Q: What does DFT (r2SCAN) give for LaHfB$_4$ [P6/mmm]?
A: The plasma frequency is 5.00 eV, the rms Fermi velocity is 6.07 ×10⁵ m/s, the resistivity times mean free path is 13.0 ×10⁻¹⁶ Ω m², the lowest plasma frequency is 3.53 eV, the highest plasma frequency is 5.60 eV and the resistivity times mean free path along best axis is 10.5 ×10⁻¹⁶ Ω m².

Task: estimate the DFT (r2SCAN) result for Ba$_2$Pd [Pnma] (remark: elastically unstable).
Answer: elastic constant (C44) 9.2 GPa, elastic constant (C55) -0.8 GPa and elastic constant (C66) 8.5 GPa